Calculated properties

diffusion of the pair of substitutional Ag and a vacancy on Si sites along the (112)[1-10] symmetric tilt grain boundary in C11b WSi2 / PBEsol (remark: not checked against measurements) / segregation energy from the same defect in bulk WSi2 (negative if bound) -2.56 eV